| crystal | symmetry | functional | remark | E_f [eV/atom] |
|---|---|---|---|---|
| ScGaInAs3 | P3m1 | WC | doubtful: it includes the strain energy of another functional's geometry | -0.39 |